Simulation summary

With r2SCAN+rVV10, we obtain for tetragonal CaLaN in P4/nmm an electric field gradient V_zz at Ca of -3.95 ×10²¹ V/m², a Ca quadrupolar asymmetry parameter η_Q of 0.00, a Ca quadrupolar coupling magnitude of 3.90 MHz, a highest zero-field quadrupole resonance frequency of the Ca nuclei of 0.835 MHz, an electric field gradient V_zz at La of 14.3 ×10²¹ V/m² and a La quadrupolar asymmetry parameter η_Q of 0.00.

Calculations on Y2Sc2C3 in C2/m with r2SCAN meta-GGA yield an electric field gradient V_zz at Y of 16.2 ×10²¹ V/m², an Y quadrupolar asymmetry parameter η_Q of 0.15, an electric field gradient V_zz at Sc of -6.19 ×10²¹ V/m², a Sc quadrupolar asymmetry parameter η_Q of 0.70, a Sc quadrupolar coupling magnitude of 33.0 MHz and a highest zero-field quadrupole resonance frequency of the Sc nuclei of 6.69 MHz.

Calculations on hexagonal La2Cu2SnGe in P-6m2 with r2SCAN meta-GGA yield an electric field gradient V_zz at Ge of -4.20 ×10²¹ V/m², a Ge quadrupolar asymmetry parameter η_Q of 0.00, a Ge quadrupolar coupling magnitude of 19.9 MHz and a highest zero-field quadrupole resonance frequency of the Ge nuclei of 3.32 MHz.

With r2SCAN meta-GGA, we obtain for AuTc(PO4)2 in P-1 an electric field gradient V_zz at Tc of 5.04 ×10²¹ V/m², a Tc quadrupolar asymmetry parameter η_Q of 0.81, a Tc quadrupolar coupling magnitude of 15.7 MHz, a highest zero-field quadrupole resonance frequency of the Tc nuclei of 2.47 MHz, an electric field gradient V_zz at P of -2.23 ×10²¹ V/m² and a P quadrupolar asymmetry parameter η_Q of 0.77.

Calculations on rhombohedral CuAu12Al6 in R-3 with r2SCAN meta-GGA yield an electric field gradient V_zz at Cu of -0.87 ×10²¹ V/m², a Cu quadrupolar asymmetry parameter η_Q of 0.00, a Cu quadrupolar coupling magnitude of 4.64 MHz, a highest zero-field quadrupole resonance frequency of the Cu nuclei of 2.32 MHz, an electric field gradient V_zz at Al of 1.84 ×10²¹ V/m² and an Al quadrupolar asymmetry parameter η_Q of 0.76.

With r2SCAN meta-GGA, we obtain for Zr5PtSb3 in P63/mcm an electric field gradient V_zz at Sb of 3.85 ×10²¹ V/m², a Sb quadrupolar asymmetry parameter η_Q of 0.40, a Sb quadrupolar coupling magnitude of 50.6 MHz and a highest zero-field quadrupole resonance frequency of the Sb nuclei of 14.7 MHz.

Calculations on cubic Hf4Ru7Si6 in Im-3m with r2SCAN meta-GGA yield an electric field gradient V_zz at Hf of 39.3 ×10²¹ V/m², a Hf quadrupolar asymmetry parameter η_Q of 0.00, a Hf quadrupolar coupling magnitude of 3201 MHz, a highest zero-field quadrupole resonance frequency of the Hf nuclei of 686 MHz, an electric field gradient V_zz at Si of -0.25 ×10²¹ V/m² and a Si quadrupolar asymmetry parameter η_Q of 0.00.

With r2SCAN meta-GGA, we obtain for tetragonal TlBa2TaO6 in I4/m an electric field gradient V_zz at Tl of 1.39 ×10²¹ V/m², a Tl quadrupolar asymmetry parameter η_Q of 0.00, an electric field gradient V_zz at Ba of -4.15 ×10²¹ V/m², a Ba quadrupolar asymmetry parameter η_Q of 0.00, a Ba quadrupolar coupling magnitude of 23.7 MHz and a highest zero-field quadrupole resonance frequency of the Ba nuclei of 11.9 MHz.

With r2SCAN meta-GGA, we obtain for monoclinic Ca2(Cl2)(SO4)2 in C2/m an electric field gradient V_zz at Ca of -1.78 ×10²¹ V/m², a Ca quadrupolar asymmetry parameter η_Q of 0.09, a Ca quadrupolar coupling magnitude of 1.76 MHz, a highest zero-field quadrupole resonance frequency of the Ca nuclei of 0.376 MHz, an electric field gradient V_zz at S of 1.28 ×10²¹ V/m² and a S quadrupolar asymmetry parameter η_Q of 0.97.

With r2SCAN meta-GGA, we obtain for TiCu2 in Cmcm an electric field gradient V_zz at Ti of 1.92 ×10²¹ V/m², a Ti quadrupolar asymmetry parameter η_Q of 0.27, a Ti quadrupolar coupling magnitude of 11.4 MHz, a highest zero-field quadrupole resonance frequency of the Ti nuclei of 2.43 MHz, an electric field gradient V_zz at Cu of 1.51 ×10²¹ V/m² and a Cu quadrupolar asymmetry parameter η_Q of 0.21.

With r2SCAN+rVV10, we obtain for NaBiIn2Br6 in P21/c an electric field gradient V_zz at Na of 0.27 ×10²¹ V/m², a Na quadrupolar asymmetry parameter η_Q of 0.26, a Na quadrupolar coupling magnitude of 0.677 MHz, a highest zero-field quadrupole resonance frequency of the Na nuclei of 0.342 MHz, an electric field gradient V_zz at Bi of 3.86 ×10²¹ V/m² and a Bi quadrupolar asymmetry parameter η_Q of 0.95.

With r2SCAN meta-GGA, we obtain for trigonal BiScRuO6 in P-31c an electric field gradient V_zz at Bi of -4.28 ×10²¹ V/m², a Bi quadrupolar asymmetry parameter η_Q of 0.00, a Bi quadrupolar coupling magnitude of 43.7 MHz, a highest zero-field quadrupole resonance frequency of the Bi nuclei of 7.29 MHz, an electric field gradient V_zz at Sc of 1.58 ×10²¹ V/m² and a Sc quadrupolar asymmetry parameter η_Q of 0.00.

Calculations on YMgZn11 in C2/m with r2SCAN meta-GGA yield an electric field gradient V_zz at Y of 2.01 ×10²¹ V/m², an Y quadrupolar asymmetry parameter η_Q of 0.38, an electric field gradient V_zz at Mg of 0.85 ×10²¹ V/m², a Mg quadrupolar asymmetry parameter η_Q of 0.23, a Mg quadrupolar coupling magnitude of 4.08 MHz and a highest zero-field quadrupole resonance frequency of the Mg nuclei of 1.21 MHz.

Calculations on Li2CaThTe4 in P2/m with r2SCAN+rVV10 yield an electric field gradient V_zz at Ca of 0.43 ×10²¹ V/m², a Ca quadrupolar asymmetry parameter η_Q of 0.02, a Ca quadrupolar coupling magnitude of 0.422 MHz, a highest zero-field quadrupole resonance frequency of the Ca nuclei of 0.090 MHz, an electric field gradient V_zz at Th of -11.5 ×10²¹ V/m² and a Th quadrupolar asymmetry parameter η_Q of 0.34.

With r2SCAN meta-GGA, we obtain for tetragonal CaRhIrAl2 in P4/nmm an electric field gradient V_zz at Ca of 0.30 ×10²¹ V/m², a Ca quadrupolar asymmetry parameter η_Q of 0.00, a Ca quadrupolar coupling magnitude of 0.297 MHz, a highest zero-field quadrupole resonance frequency of the Ca nuclei of 0.064 MHz, an electric field gradient V_zz at Rh of 10.8 ×10²¹ V/m² and a Rh quadrupolar asymmetry parameter η_Q of 0.00.

Calculations on BaFeP in P4/nmm with r2SCAN+rVV10 yield an electric field gradient V_zz at Ba of -10.4 ×10²¹ V/m², a Ba quadrupolar asymmetry parameter η_Q of 0.08, a Ba quadrupolar coupling magnitude of 59.6 MHz, a highest zero-field quadrupole resonance frequency of the Ba nuclei of 29.8 MHz, an electric field gradient V_zz at Fe of 0.08 ×10²¹ V/m² and a Fe quadrupolar asymmetry parameter η_Q of 0.75.